DFT (PBEsol) gives orthorhombic B3P2As (Pmm2, No. 25) (P = 8 GPa) a theoretical VBM–CBM gap of 0.93 eV.